Simulation summary

BaPtZn (P6_3/mmc, #194) was studied in r2SCAN (remark: doubtful), where its density of states within about 0.4 eV of the Fermi level equals 0.386 states/eV per atom.

Within SevenNet-0+D3(BJ) (machine-learned potential), In3As2Sb (Cmc21) is found to have a formation energy of -0.12 eV/atom.

Cobalt-site nickel (Ni_Co) in TiCo2Al5 (I4/mmm, #139) (1/8 substitution) was studied in PBEsol, where its substitution energy equals -0.20 eV.

Ta2Pd (P4/nmm) was studied in PET-MAD-S 1.6 (machine-learned potential), where its shear modulus (Hill average) equals 50.22 GPa, its Young's modulus (Hill average) equals 136.8 GPa, its elastic constant C11 equals 196.5 GPa, its elastic constant C12 equals 171.0 GPa, its elastic constant C13 equals 134.1 GPa and its elastic constant C33 equals 218.8 GPa.

Within HSE06, RuCu4Al2 (I4mm) is found to have a density of states within about 0.4 eV of the Fermi level of 0.492 states/eV per atom.

Within r2SCAN, zirconium-site sodium (Na_Zr) in ordered Hf0.5Zr0.5Zn (P4/mmm, #123) (1/8 substitution) is found to have a lattice constant a of 3.300 Å, a lattice constant c of 6.620 Å, a mean distance from the doped site to its 8 nearest neighbours of 2.898 Å and a change in volume per atom of 0.233 %.

Within r2SCAN, Y3AgPd2Si2Ge (Amm2, #38) is found to have a formation energy of -0.88 eV/atom.

A neutral oxygen vacancy (V_O) (5-fold site) in Dion–Jacobson phase CsSr2Nb3O10 (32-atom supercell, elemental reference states) was studied in MACE-MPA-0+D3(BJ) (machine-learned potential), where its formation energy equals 4.73 eV.

Within r2SCAN, the (100) Ca6ZnAl surface (I4/mmm, #139) (5.3 Å thick layer) is found to have a surface energy of 0.57 J/m2.

the (100) IrPt surface (P4/nmm, #129) (9.6 Å thick layer) was studied in vdW-DF, where its work function equals 4.95 eV.

Within r2SCAN, Fe8CoPt5Ni2 (P-1, #2) (long dopant–dopant distance) is found to have a shortest distance between the two Co atoms of 4.463 Å.

Within r2SCAN+rVV10, CaSc4Ni5 (P4/mmm, #123) (remark: doubtful: it includes the strain energy of another functional's geometry) is found to have a formation energy of -0.37 eV/atom.